Within r2SCAN+rVV10 and r2SCAN, rhombohedral Tl3AsS3 in No. 160 is found to have an elastic stiffness constant C11 of 40.8 GPa, an elastic stiffness constant C12 of 17.0 GPa, an elastic stiffness constant C13 of 20.1 GPa, an elastic stiffness constant C33 of 36.9 GPa, an elastic stiffness constant C44 of 8.5 GPa and an elastic stiffness constant C14 of -0.4 GPa. Within DFT (r2SCAN), tetragonal Sc2P3N7 in No. 113 is found to have an elastic stiffness constant C11 of 421 GPa, an elastic stiffness constant C12 of 157 GPa, an elastic stiffness constant C13 of 67.0 GPa, an elastic stiffness constant C33 of 364 GPa, an elastic stiffness constant C44 of 77.9 GPa and an elastic stiffness constant C66 of 169 GPa. Within DFT (r2SCAN), CaAl2SiO6 in Cc is found to have an elastic stiffness constant C46 of 11.8 GPa. Within r2SCAN+U and HSE06, TaMo2O8 in Cm is found to have an elastic stiffness constant C46 of 1.5 GPa. orthorhombic Sr2MgSbAs in No. 36 was studied in r2SCAN+rVV10 and r2SCAN, where its elastic stiffness constant C11 equals 86.4 GPa, its elastic stiffness constant C12 equals 26.3 GPa, its elastic stiffness constant C13 equals 28.1 GPa, its elastic stiffness constant C22 equals 65.7 GPa, its elastic stiffness constant C23 equals 22.9 GPa and its elastic stiffness constant C33 equals 63.5 GPa. Within r2SCAN+U and HSE06, Sr3HfV2O9 in C2 is found to have an elastic stiffness constant C46 of 8.2 GPa. rhombohedral Co3Sb4O6F6 in No. 146 was studied in r2SCAN+U and HSE06, where its elastic stiffness constant C15 equals 1.8 GPa. TlSbP2S6 in P21 was studied in r2SCAN+rVV10 and r2SCAN, where its elastic stiffness constant C44 equals 18.1 GPa, its elastic stiffness constant C55 equals 14.1 GPa, its elastic stiffness constant C66 equals 11.4 GPa, its elastic stiffness constant C15 equals 2.4 GPa, its elastic stiffness constant C25 equals 0.0 GPa and its elastic stiffness constant C35 equals 3.6 GPa.